Calculated properties

Calculations on Ag1 Al3 Sn2 Y3 (No. 189) with r²SCAN yield an unscreened Drude ħω_p of 3.44 eV, a minimum unscreened ħω_p over polarizations of 2.90 eV, a position of the lowest plasmon resonance of 14.07 eV, a plasmonic figure of merit −ε′/ε″ at 633 nm of 0.00, a fraction of incident sunlight absorbed by an opaque specimen of 44 % and a daylight transmission at 10 nm thickness of 20 %.

Calculations on La5 S6 (No. 12) with r2SCAN+rVV10 yield an unscreened Drude ħω_p of 3.60 eV, a minimum unscreened ħω_p over polarizations of 3.21 eV, a position of the lowest plasmon resonance of 1.71 eV, a width of the transparency window above the plasmon of 0.25 eV, a fraction of incident sunlight absorbed by an opaque specimen of 61 % and a daylight transmission at 10 nm thickness of 82 %.